Computed values

compound; space group; system; theory; remark; highest optical phonon frequency at Γ [cm^-1]
CdZn4Se2Te3; R3m; -1% uniaxial strain along [1-100]; r2SCAN meta-GGA; without LO-TO splitting; 224